Computed values

Compound	Symmetry	System	Method	Near-Fermi-level density of states (DOS, window half-width ≈ 0.4 eV) [states/eV per atom]
In6PAs2Sb3	Cm	-0.5% biaxial strain in the (100) plane	optB88-vdW	0.426